PBEsol ΔSCF on r2SCAN geometries predicts that a complex of an interstitial hydrogen atom and a native oxygen interstitial in monoclinic HfO₂ (#14) (charge -1, atom: O with 1 H at 0.97 Å, 3 Hf at 2.17 to 2.37 Å and 6 O at 2.29 to 2.61 Å, part of the defect) (remark: such values missed their lab check) has an O 1s core-level shift with respect to the site-averaged pristine bulk value of 0.64 eV. r2SCAN ΔSCF on HSE06 geometries gives an O atom (bonded to 3 Al at 1.73 to 1.89 Å; 2.2 Å from the defect's centre; 3.0 Å into the amorphous Al2O3 from the interface at the Ga face (0001) of GaN) at an O vacancy (charge 0; 3.6 Å into the amorphous Al2O3 from the interface at the Ga face (0001) of GaN) in a stack of Al2O3 on GaN(0001) (remark: atoms' shifts narrowly missed their lab check; one small model of the interface; the glass has partly ordered) an O 1s core-electron binding energy shift (ΔCEBE), zeroed at the interior average of the amorphous Al₂O₃ film without the defect of -0.71 eV. LAK ΔSCF on r2SCAN geometries gives a hydroxyl's O at interstitial H (charge +1) in low-density a-InGaZnO₄ model with ρ = 5.24 g·cm⁻³ (remark: a learned potential made the glass; without the cell's charged background, about 0.2 eV higher per unit of positive charge; some sites aren't minima in HSE06; some sites include a lasting rearrangement of the glass) an O 1s core-level shift (CLS) from the mean O 1s binding energy of the defect-free film, averaged over the 3 sites with 1 In and 1 Ga nearest neighbours of 1.77 eV, an O 1s ⟨ΔE_b⟩ over the 3 sites with bonds to 1 In, 1 Ga and 1 Zn (zero at the mean O binding energy of the film without defects) of 2.14 eV and an O 1s core-level shift (CLS) from the mean O 1s binding energy of the defect-free film, averaged over the 3 sites with 1 In and 2 Zn nearest neighbours of 2.20 eV. PBEsol ΔSCF on r2SCAN+rVV10 geometries gives an O atom (bonded to C) of intact adsorbed CO on AlN(101̄0) (clean surface) (coverage 1.08 per nm²) (remark: not checked against measurements; less sure, as electrons probably drifted into a level that the hole pulls down) an O 1s core-electron binding energy shift (ΔCEBE) relative to O bound to C in an isolated CO molecule of -3.53 eV. HSE06 ΔSCF on r2SCAN geometries gives a random atom in amorphous Ga-Zn oxide (Ga:Zn = 5:1) (defect-free) (remark: not checked against measurements; a learned potential made the glass) a shift in O 1s core-electron binding energy (ΔCEBE) from the O average of the film without defects, maximum of 16 sites of 0.86 eV, a site-to-site variation (1σ) in the O 1s core-level shift across 16 sites of 0.52 eV, an O 1s core-level shift (CLS) from the mean O 1s binding energy of the defect-free film, averaged over the 4 sites with 2 Ga and 1 Zn nearest neighbours of -0.05 eV, a site-averaged O 1s CLS in 3-fold gallium coordination (7 sites, site BE minus mean O BE in the defect-free film) of 0.31 eV, an average Zn 2p chemical shift from the mean zinc binding energy in the defect-free film (4 sites) of -0.35 eV and a lowest Zn 2p core-level shift among 4 sites, relative to the mean Zn 2p binding energy of the defect-free film of -0.56 eV. r2SCAN ΔSCF on r2SCAN+rVV10 geometries predicts that an O atom (bonded to C, and to Ru of the surface; one of 3 alike) of intact adsorbed tricarbonyl(1,3-cyclohexadiene)ruthenium on Ru(0001) with a quarter monolayer of atomic oxygen adsorbed at hcp hollows in a (2×2) arrangement (coverage 0.99 per nm²) (remark: not checked against measurements) has a core-level O 1s binding-energy shift (relative to O bonded to C in gaseous Ru(chd)(CO)3, after adding the adsorbate-free surface's work function) of -2.90 eV, an initial-state part of the O 1s shift (relative to O bonded to C in gaseous Ru(chd)(CO)3, after adding the adsorbate-free surface's work function) of 0.06 eV and a final-state (screening) part of the O 1s shift (relative to O bonded to C in gaseous Ru(chd)(CO)3, after adding the adsorbate-free surface's work function) of -2.96 eV. PBEsol ΔSCF on r2SCAN+rVV10 geometries predicts that an O atom (bonded to C, and to 2 Mo of the surface) of intact adsorbed acetylacetone (enol) on O-covered Mo(110) (0.50 ML, threefold sites, 2×1) (coverage 0.89 per nm²) (remark: not checked against measurements; at best metastable, as a reacted form is lower) has a core-level O 1s binding-energy shift (relative to O bonded to C in gaseous Hacac, after adding the adsorbate-free surface's work function) of 0.00 eV. PBEsol ΔSCF on r2SCAN geometries gives a complex of an oxygen vacancy defect and an oxygen vacancy defect in rutile SnO₂ (charge +2, atom: O with 3 Sn at 2.04 to 2.09 Å, 2.8 Å from the defect) (remark: such values missed their lab check) a change in oxygen 1s binding energy from its perfect-crystal value of 0.77 eV. PBEsol ΔSCF on r2SCAN+rVV10 geometries predicts that an O atom (in CHO2; bonded to C) of reacted HCOOH (split into CHO2 (on Si) and H (on Si)) on bare (100)-oriented silicon surface with asymmetric dimers in a primitive (2×2) pattern (coverage 0.85 per nm²) (remark: not checked against measurements; other products may be lower; less sure, as electrons probably drifted into a level that the hole pulls down) has an O 1s core-electron binding energy shift (ΔCEBE) relative to O bound to C in an isolated HCOOH molecule of -2.08 eV. r2SCAN ΔSCF gives aluminum-site arsenic in sapphire (Al₂O₃) (charge +2, atom: O with 1 As at 1.80 Å and 3 Al at 1.93 to 2.12 Å, 1.8 Å from the defect) (remark: such values missed their lab check) a change in oxygen 1s binding energy from its perfect-crystal value of 1.70 eV, an O 1s BE shift due to initial-state effects, relative to the perfect lattice of 2.17 eV and a final-state contribution to the O 1s core-level shift relative to the perfect crystal of -0.47 eV. LAK ΔSCF on r2SCAN geometries predicts that an O atom (bonded to 1 Hf at 2.01 Å and 2 W at 2.02 to 2.09 Å; 2.6 Å from the defect's centre; 1.6 Å into the monoclinic HfO2(010) from the electrode's outer plane) at interstitial N (1.7 Å into the monoclinic HfO2(010) from the electrode's outer plane) in a stack of W(110)/m-HfO₂(010)/W(110) MIM structure with 5.6 added oxygen atoms per nm² (remark: atoms' shifts narrowly missed their lab check; one small model of the interface; atoms move off their sites) has an O 1s BE shift vs. the same atom without the defect of -0.61 eV. HSE06 ΔSCF on r2SCAN geometries predicts that an O atom (neighbours Ga at 1.82 Å (which has 4 O), Zn at 1.92 Å (4 O), Zn at 1.93 Å (4 O); 2.99 Å from the defect) at an O vacancy (charge 0; the missing O was bonded to 4 Zn; nearest metals Zn at 1.5 Å, Zn at 1.5 Å, Zn at 1.8 Å, Ga at 2.9 Å and Zn at 3.0 Å) in amorphous Ga-Zn mixed oxide with a molar Ga-to-Zn ratio of 1:2 (remark: not checked against measurements; a learned potential made the glass) has an O 1s core-level shift (CLS) from the mean O binding energy in the pristine film of -0.72 eV. r2SCAN ΔSCF gives an O atom (of a hydroxyl; neighbours Ga at 2.06 Å (which has 5 O), In at 2.25 Å (5 O); H at 0.980 Å; 0.98 Å from the defect) at interstitial H (charge -1; as a hydroxyl; nearest metals Ga at 2.5 Å, In at 2.6 Å, Ga at 2.8 Å, In at 3.2 Å and In at 3.3 Å) in amorphous In-Ga mixed oxide with a molar In-to-Ga ratio of 1:1 (remark: a learned potential made the glass; metals trap two of the electrons, and in HSE06 such forms are almost never as stable as charge +1; without the cell's charged background, about 0.2 eV higher per unit of positive charge) an O 1s core-level shift (CLS) from the mean O binding energy in the pristine film of 0.38 eV. r2SCAN ΔSCF on r2SCAN+rVV10 geometries predicts that an O atom (in CHO2; bonded to C, and to Zr of the surface; one of 2 alike) of reacted HCOOH (split into CHO2 (on Zr) and H (on O)) on surface-hydroxylated m-ZrO₂(1̄11) (4.5 OH_br/nm²) (coverage 0.75 per nm²) (remark: not checked against measurements; other products may be lower) has an O 1s core-electron binding energy shift (ΔCEBE) relative to O bound to C in an isolated HCOOH molecule of -1.75 eV, an initial-state part of BE(O 1s) − BE(1s of C-bonded O in HCOOH gas) of 0.31 eV and an electronic relaxation part of the oxygen 1s XPS shift, referenced to O attached to C in HCOOH vapour of -2.06 eV. RPBE ΔSCF on r2SCAN+rVV10 geometries predicts that an O atom (bonded to 2 H, and to Si of the surface) of intact adsorbed H2O on clean NiSi(010) (Pnma setting, b the shortest axis) (coverage 0.89 per nm²) (remark: not checked against measurements; the thin slab distorts; the surface is metastable, as it has a lower form) has a XPS chemical shift of O 1s vs. O bonded to 2 H in H₂O(g) (adsorbate-free surface work function added) of -1.21 eV. PBEsol ΔSCF on r2SCAN+rVV10 geometries gives an O atom (in C4H8O; bonded to C, and to Si of the surface) of reacted butanal (inserted into a surface Si-O bond) on amorphous SiO₂ with a surface fluorine density of 4.1 nm⁻² (coverage 0.69 per nm²) (remark: not checked against measurements; one small patch, and a learned potential made the glass; the surface is metastable, as it has a lower form; other products may be lower) a core-level O 1s binding-energy shift (relative to O bonded to C in gaseous butanal) of 0.16 eV.